Computed values

compound  case  functional  remark  result
Si(110), with one H on each top Si atom  reaction Si-H* + PH2(tBu) → Si-PH(tBu)* + H2 (PH2(tBu) = (tert-butyl)phosphine), 1.25 nm² cell  optB88-vdW//r2SCAN+rVV10  r2SCAN+rVV10 missed its lab check on barriers  activation barrier relative to the adsorbed state 1.99 eV; transition-state energy relative to the separated reactants 1.57 eV
a-AlOF  ligand transfer F* + Sn(acac)2 → acac* + SnF(acac), which hands acac to a top Al atom (originally bonded to 4 F and 2 O), 1.39 nm² cell  HSE06-D3(BJ)//r2SCAN+rVV10  r2SCAN+rVV10 missed its lab check on barriers; a lower path may exist; crowded by its periodic images; one site of one small amorphous model; the saddle covers only part of the step; the saddle may be that of another motion; the starting site has a lower form  Ea from the adsorbed state 2.16 eV; transition-state energy relative to the separated reactants 0.21 eV; energy barrier of the back reaction from an intermediate 0.35 eV
Ge(100)-(2×1):Cl with one Cl on each dimer atom  etch step (*Ge)2(*GeCl)GeCl + HCl(g) → (*Ge)2GeCl2 + *GeHCl (HCl breaking the Ge-Ge dimer bond), 1.28 nm² cell  r2SCAN+rVV10  this method missed its lab check on barriers  Ea from the adsorbed state 1.50 eV; transition-state energy relative to the separated reactants 1.35 eV; reverse barrier 1.25 eV; overall energy barrier (largest energy rise from any state to any later state) 1.50 eV
adsorbate-free m-ZrO₂(1̄11)  ligand transfer O* + SO2Cl2 → O-SO2Cl* + Cl*, which hands Cl to a top Zr atom (originally bonded to 6 O), 1.33 nm² cell  r2SCAN+rVV10  not checked against measurements  Ea from the adsorbed state 0.56 eV; transition-state energy relative to the separated reactants -0.39 eV; reverse barrier 3.07 eV; overall energy barrier (largest energy rise from any state to any later state) 0.56 eV
otherwise hydrogen-terminated Ge(001) 2x1 surface  reaction Ge2H6(g) → GeH3* + GeH3* (dissociative adsorption; GeH3 goes to the Ge atom and GeH3 to the Si atom) at the two atoms of one dimer (bare Ge and bare Si), 2.56 nm² cell  HSE06-D3(BJ)//r2SCAN+rVV10 with a ωB97M-V cluster correction  r2SCAN+rVV10 missed its lab check on barriers  Ea from the adsorbed state 1.02 eV; transition-state energy relative to the separated reactants 0.30 eV; overall activation energy, largest rise from any state to a later one 1.02 eV
model SiOCH: methylated a-SiO₂, 2.8 Si-CH₃ nm⁻², 1.4 OH nm⁻²  reaction O-H* + Ru(acac)3 → O-Ru(acac)2* + Hacac (Ru(acac)3 = tris(acetylacetonato)ruthenium) at a full inhibitor layer of bis(dimethylamino)dimethylsilane (bound by SiMe2(NMe2)2 + H* → SiC4H12N* + C2H7N; 0.7 per nm²), 1.45 nm² cell  optB88-vdW//r2SCAN+rVV10  not checked against measurements; crowded by its periodic images; one patch of a glass that a learned potential made; the slab may have a lower form  activation barrier relative to the adsorbed state 2.49 eV
clean MgO(100)  etch step CH2F2(g) → CH2F (on 1 Mg and 1 O) + F (on 1 Mg) (CH2F2 breaking its C-F bond), 1.41 nm² cell  RPBE//r2SCAN+rVV10  not checked against measurements  Ea (from the adsorbed state) 2.28 eV; transition-state energy relative to the separated reactants 2.42 eV; reverse barrier 2.38 eV; overall activation energy (maximum energy increase from any state to any subsequent state) 2.42 eV
CaMgSi₂O₆ (amorphous)  reaction Ca-O + H2O → Ca-OH + H-O of one molecule with one Ca-O bond, at the bond with the lowest transition state found  rev-vdW-DF2 on r2SCAN+rVV10 geometries  barely checked against measurements; a learned potential made the glass; probably about 0.2 eV too low, to judge by coupled cluster on molecules; the search is unsure in glasses with a metal; the molecule may have easier ways to react  activation energy relative to the molecule's lowest-energy state next to the bond 0.23 eV
amorphous Si3N4 with 4.3 NH2 and 4.3 NH per nm²  reaction [C5H7O2]* + Mo(NtBu)2(NMe2)2 → NMe2* + [C5H7O2]Mo(NtBu)2(NMe2) (Mo(NtBu)2(NMe2)2 = bis(tert-butylimido)bis(dimethylamido)molybdenum) at a full inhibitor layer of acetylacetone (enol) (bound by Hacac + NH2* → C5H7O2* + NH3; 3.4 per nm²), less one molecule per cell,, 1.16 nm² cell  r2SCAN+rVV10  not checked against measurements; crowded by its periodic images; from a constrained structure, not a true saddle; its edge-sharing tetrahedra may be unusually reactive; one patch of a glass that a learned potential made; the slab has a lower form  activation barrier relative to the adsorbed state 4.45 eV
bare TiN(100)  reaction [C4H10O3P]* + Ru(PhEt)(Et-chd) → [C4H10O3P]Ru(PhEt)* + Et-chd (Ru(PhEt)(Et-chd) = (1-ethyl-1,4-cyclohexadiene)(ethylbenzene)ruthenium) at a full inhibitor layer of butylphosphonic acid (bound by BuPO3H2 → PC4H10O3* + ½ H2; 5.6 per nm²), 1.78 nm² cell  rev-vdW-DF2//r2SCAN+rVV10  not checked against measurements; from a constrained structure, not a true saddle; its electronic state is in doubt  activation barrier relative to the adsorbed state 9.18 eV
clean ruthenium (0001) surface  reaction Mo(cht)(CO)3 → C10H7MoO3* + H* (by C-H scission; Mo(cht)(CO)3 = tricarbonyl(cycloheptatriene)molybdenum), 1.01 nm² cell  optB88-vdW//r2SCAN+rVV10  r2SCAN+rVV10 missed its lab check on barriers; the adsorbed molecule has a nearly broken bond  activation barrier relative to the adsorbed state 0.98 eV
otherwise hydrogen-covered 4H-SiC(0001)  reaction C2H2(g) → C2H2* (addition to dangling bonds; one C atom bonds to the bare site) at a bare Si atom, a neighbouring Si bears H, 0.98 nm² cell  r2SCAN+rVV10  this method missed its lab check on barriers  Ea from the adsorbed state 0.06 eV; transition-state energy relative to the separated reactants -0.09 eV; reverse barrier 1.24 eV; overall activation energy, largest rise from any state to a later one 0.06 eV
amorphous MoO3 with 4.1 OH per nm² (a model of molybdenum's native oxide)  reaction O-H* + Ru(tmm)(CO)3 → O-Ru(CO)3(tmm·H)* (Ru(tmm)(CO)3 = tricarbonyl(trimethylenemethane)ruthenium) at a full inhibitor layer of (dimethylamino)trimethylsilane (bound by SiMe3(NMe2) + H* → SiC3H9* + C2H7N; 2.7 per nm²), less one molecule per cell,, 1.46 nm² cell  rev-vdW-DF2//r2SCAN+rVV10  not checked against measurements; a structure isn't fully relaxed; from a constrained structure, not a true saddle; one patch of a glass that a learned potential made  activation barrier relative to the adsorbed state 0.79 eV
clean anatase TiO₂ (101) slab  etch step *Ti + *OH + HCl(g) → *Ti-Cl + H2O(g) (HCl turning OH into H2O; once the site has reacted with 1 HCl), 1.16 nm² cell  rev-vdW-DF2//r2SCAN+rVV10  not checked against measurements; the barrier may be largely the molecule's release from another site  Ea from the adsorbed state 0.53 eV; transition-state energy relative to the separated reactants -0.10 eV; Ea,rev (from the adsorbed products) 0.47 eV; overall activation barrier including product desorption (maximum energy increase from any state to a subsequent one) 0.67 eV
amorphous Si₅₂N₅₆H₁₆ (a model of Si-rich SiN:H at 13 at.% H concentration)  reaction Si-N + NH3 → Si-NH2 + H-N of one molecule with one Si-N bond, at the bond with the lowest transition state found  r2SCAN+rVV10  barely checked against measurements; the glass is a bond-switching model; probably about 0.2 eV too low, to judge by coupled cluster on molecules  activation energy relative to the molecule's lowest-energy state next to the bond 0.96 eV
clean Si(001)-2×1, strained by +1.5% in its plane  reaction As (second layer) + Si (top layer) → As (top layer) + Si (second layer) (direct exchange between the top two layers; the two bonded atoms swap places directly, with no adatom or vacancy to help), 2.44 nm² cell  rev-vdW-DF2//r2SCAN+rVV10  not checked against measurements; a bare dimer is flat rather than buckled in some state; its electronic state is in doubt; on this stretched face a flat dimer may be lower  activation barrier 1.13 eV; reverse barrier 1.79 eV
bare wz-ZnO(101̄0)  ligand transfer O* + CF4 → O-CF3* + F*, which hands F to a top Zn atom (originally bonded to 3 O), 1.34 nm² cell  rev-vdW-DF2//r2SCAN+rVV10  not checked against measurements  Ea from the adsorbed state 2.03 eV; transition-state energy relative to the separated reactants 1.83 eV; reverse barrier 3.25 eV; overall energy barrier (largest energy rise from any state to any later state) 2.03 eV
clean Si₀.₇₅Ge₀.₂₅(001)-(2×1), coherently strained to the Si lattice constant (−1.0%)  reaction Ge (adatom) + Si (top layer) → Ge (top layer) + Si (adatom) (an adatom's exchange into the top layer), 2.36 nm² cell  RPBE//r2SCAN+rVV10  not checked against measurements; a spin crossing wasn't calculated; one random arrangement of the alloy  activation barrier 1.23 eV; reverse barrier 0.91 eV
amorphous Al₂O₃ with 7.2 OH/nm²  reaction InCp → In* + C5H5* (InCp = (cyclopentadienyl)indium), 1.11 nm² cell  HSE06-D3(BJ)//r2SCAN+rVV10  r2SCAN+rVV10 missed its lab check on barriers; a higher saddle may lie on the way; one patch of a glass that a learned potential made; other bonds change too; the adsorbed molecule has a nearly broken bond; the slab has a lower form  activation barrier relative to the adsorbed state 0.80 eV
clean molybdenum (110) surface  reaction MoOF4 → MoOF3* + F* at a full inhibitor layer of aniline (bound by aniline → C6H6N* + ½ H2; 2.6 per nm²), 1.54 nm² cell  rev-vdW-DF2//r2SCAN+rVV10  not checked against measurements; its electronic state is in doubt; the adsorbed precursor is ionized, so this holds only at about one per cell; the inhibitors move aside, over an unknown barrier; the top may be a constrained point on the way into the layer  activation barrier relative to the adsorbed state 1.33 eV
amorphous HfO₂ with 6.7 OH/nm²  reaction C3H9Si* + H2O → C3H10OSi + H* at a full inhibitor layer of hexamethyldisilazane (bound by SiMe3(NHSiMe3) + H* → SiC3H9* + SiC3H11N; 2.5 per nm²), 1.19 nm² cell  HSE06-D3(BJ)//r2SCAN+rVV10  r2SCAN+rVV10 missed its lab check on layers' densities and losses; one patch of a glass that a learned potential made  activation barrier relative to the adsorbed state 2.09 eV; transition-state energy relative to the separated reactants 1.21 eV; reaction energy from the separated reactants to the adsorbed products -0.29 eV; overall reaction energy, separated reactants to separated products 0.58 eV; reaction energy for desorption of the gaseous product 0.87 eV
AlN(101̄0) with Al-NH₂ and N-H surface groups, one on each top Al and N atom  reaction N-H* + SiH2Cl2 → N-SiH2Cl* + HCl (first ligand exchange), 0.93 nm² cell  ωB97M-V//r2SCAN+rVV10  r2SCAN+rVV10 missed its lab check on barriers; a barrierless path may exist; a higher saddle may lie on the way; the saddle may be that of another motion  Ea from the adsorbed state 1.28 eV; transition-state energy relative to the separated reactants 0.27 eV; reverse barrier height with respect to an intermediate 1.52 eV; effective energy barrier including the desorption step (largest climb from any state to any later state) 1.28 eV